Simulation summary

formula, space group, method, result
Ga3BP3Sb, Amm2, r2SCAN meta-GGA, E_form -0.28 eV per atom
MgBe3S2Te2, "R3m, no. 160", HSE06 hybrid DFT, electron band mass 0.38 mₑ